DFT results

1. CuLa3 in Pnma: DFT-PBEsol E_f -0.04 eV per atom
2. Sn2Au2CaSr in P-3m1: PET-OMat-S (machine-learned potential) E_f -0.72 eV per atom
3. Sr2RhZn in R3m: DFT-PBEsol E_f -0.31 eV per atom
4. AgRb2Cl7 in C2/m: DFT (LDA) (remark: doubtful: it includes the strain energy of another functional's geometry) E_f -1.13 eV per atom
5. Zn2Ba2Se3S in Pm: MACE-MPA-0 (machine-learned potential) E_f -1.30 eV per atom
6. SnPtS3Se in Cm: HSE06+D3(BJ) (remark: doubtful: it includes the strain energy of another functional's geometry) E_f -0.54 eV per atom
7. GaAu2BaGe in I-4m2: LAK (remark: doubtful: it includes the strain energy of another functional's geometry) E_f -0.47 eV per atom
8. Ga5AlN3As3 in P31m: r²SCAN+SOC (remark: doubtful: it includes the strain energy of another functional's geometry) E_f -0.26 eV per atom
9. GaB5P6 in P3m1: DFT (r2SCAN) E_f -0.33 eV per atom
10. Cs3F2Cl in P-3m1: PET-MAD-S 1.6 (machine-learned potential) E_f -2.65 eV per atom
11. H8N2ClF in F-43m: MS2 E_f -0.69 eV per atom
12. Ni3RhSe8 in P-3m1, two-dimensional structure, 1 layer: rVV10 E_f -0.12 eV per atom
13. Zr3Au2In in P4/mmm: PET-OMAD-S (machine-learned potential) E_f -0.50 eV per atom
14. LuSc5Ru4Al2 in I4/mmm: DFT-PBEsol E_f -0.54 eV per atom
15. Sc6Ir5Pt in Cmmm: DFT (r2SCAN) E_f -1.16 eV per atom
16. FeRuP4 in P2/m: DFT (LDA) (remark: doubtful: it includes the strain energy of another functional's geometry) E_f -0.69 eV per atom
17. Sn4CuAuPd in P2/m: DFT-PBEsol E_f -0.24 eV per atom
18. Zr2PbO2 in I4/mmm: DFT-PBEsol E_f -2.15 eV per atom
19. Ge3SiC in Cm: hybrid DFT (HSE06) (remark: doubtful: it includes the strain energy of another functional's geometry) E_f 0.38 eV per atom
20. NbY4N5 in I4: DFT (LDA) (remark: doubtful: it includes the strain energy of another functional's geometry) E_f -2.18 eV per atom
21. CuBaSe2 in P4/nmm: rev-vdW-DF2 (remark: doubtful: it includes the strain energy of another functional's geometry) E_f -1.15 eV per atom
22. HfCu2P2 in P-3m1: vdW-DF2 (remark: doubtful: it includes the strain energy of another functional's geometry) E_f -0.41 eV per atom
23. Cr2Cu2SbS6 in C2/m: DFT (LDA) (remark: doubtful: it includes the strain energy of another functional's geometry) E_f -0.38 eV per atom
24. V6Ta7 in R-3m: r²SCAN+rVV10 E_f -0.06 eV per atom
25. InHf6N in R-3: optB88-vdW (remark: doubtful: it includes the strain energy of another functional's geometry) E_f -0.55 eV per atom
26. AlGa2N3 in Cmc21: DFT (r2SCAN) E_f -1.02 eV per atom
27. Pd4MgAl3 in Im-3m: DFT (r2SCAN) E_f -0.88 eV per atom
28. HfTiSi in Pnma: DFT (r2SCAN) E_f -0.75 eV per atom
29. Al8Cu4Rh3Co in Imm2: DFT (r2SCAN) E_f -0.66 eV per atom
30. Al5Cu4Co in C2/m: DFT (LDA) (remark: doubtful: it includes the strain energy of another functional's geometry) E_f -0.30 eV per atom
31. InPd6La2 in P-3m1: SG4 (remark: doubtful: it includes the strain energy of another functional's geometry) E_f -0.70 eV per atom
32. Sb4S3Te3 in P2/m, two-dimensional structure, 1 layer: TPSS (remark: doubtful: it includes the strain energy of another functional's geometry) E_f -0.14 eV per atom